Calculated properties

We ran hybrid DFT (HSE06) on RbYSe2 in P63/mmc and found that its theoretical electronic band gap is 2.82 eV.
When Ba2MgF6 in #87 is calculated with r2SCAN0, the theoretical electronic band gap is 9.96 eV.